Computed values

crystal & symmetry & theory & result \\
\hline
Co₄PtZr & F-43m & r2SCAN & Co–Co nearest-neighbor distance 2.39 Å; nearest-neighbour bond length d(Co–Pt) 2.82 Å; nearest-neighbour bond length d(Zr–Co) 2.82 Å \\
GaLaNi₂ & R-3m & r2SCAN & nearest-neighbour bond length d(Ni–Ga) 2.44 Å; nearest-neighbour bond length d(La–Ni) 2.83 Å \\
Al₄NiPdSr₂ & Amm2 & r2SCAN & nearest-neighbour bond length d(Ni–Al) 2.44 Å; nearest-neighbour bond length d(Pd–Al) 2.58 Å; nearest-neighbour bond length d(Sr–Ni) 3.02 Å; nearest-neighbour bond length d(Sr–Pd) 3.06 Å \\
Ca₅Rh₂ & C2/c & r2SCAN & nearest-neighbour bond length d(Ca–Rh) 2.84 Å \\
AuGaSe₂ & I-42m & r²SCAN+rVV10 & nearest-neighbour bond length d(Au–Se) 2.40 Å; nearest-neighbour bond length d(Ga–Se) 2.49 Å \\
AuFe₂Y₅ & I4/mcm & r2SCAN & Fe–Fe nearest-neighbor distance 2.25 Å; nearest-neighbour bond length d(Y–Fe) 2.99 Å; nearest-neighbour bond length d(Y–Au) 3.13 Å \\
CoGe₂IrV₂ & Pm & r2SCAN & nearest-neighbour bond length d(V–Co) 2.33 Å; nearest-neighbour bond length d(Co–Ge) 2.34 Å; nearest-neighbour bond length d(V–Ir) 2.46 Å \\
Fr2LiPuI6 & Fm-3m & r²SCAN+U & nearest-neighbour bond length d(Li–I) 3.00 Å; nearest-neighbour bond length d(Pu–I) 3.09 Å; nearest-neighbour bond length d(Fr–I) 4.31 Å \\
Bi₂O₆VZn & Cm & r²SCAN+U & nearest-neighbour bond length d(V–O) 1.68 Å; nearest-neighbour bond length d(Zn–O) 1.89 Å; nearest-neighbour bond length d(Bi–O) 2.20 Å \\
AgAl₂AuSr & Imm2 & r2SCAN & nearest-neighbour bond length d(Au–Al) 2.52 Å; nearest-neighbour bond length d(Ag–Al) 2.57 Å; nearest-neighbour bond length d(Sr–Au) 3.40 Å \\
AgS₃SrY & P2₁/m & r2SCAN & nearest-neighbour bond length d(Ag–S) 2.52 Å; nearest-neighbour bond length d(Y–S) 2.76 Å; nearest-neighbour bond length d(Sr–S) 3.04 Å \\
C₈H₅FeNO₂S & P2₁/m & r²SCAN+rVV10 & nearest-neighbour bond length d(H–C) 1.08 Å; nearest-neighbour bond length d(C–O) 1.14 Å; nearest-neighbour bond length d(N–C) 1.17 Å; nearest-neighbour bond length d(C–S) 1.62 Å; nearest-neighbour bond length d(Fe–C) 1.76 Å \\
AsBa₆S₄ & Cmcm & r²SCAN+rVV10 & nearest-neighbour bond length d(Ba–S) 3.13 Å; nearest-neighbour bond length d(Ba–As) 3.31 Å \\
BCo₁₄La₂ & P4₂/mnm & r2SCAN & nearest-neighbour bond length d(Co–B) 2.04 Å; Co–Co nearest-neighbor distance 2.34 Å; nearest-neighbour bond length d(La–B) 2.86 Å; nearest-neighbour bond length d(La–Co) 3.01 Å \\
IrNi & C2/m & r2SCAN & nearest-neighbour bond length d(Ni–Ir) 2.56 Å \\
Ti6PdBi2 & P-62m & r2SCAN & nearest-neighbour bond length d(Ti–Pd) 2.55 Å; nearest-neighbour bond length d(Ti–Bi) 2.87 Å \\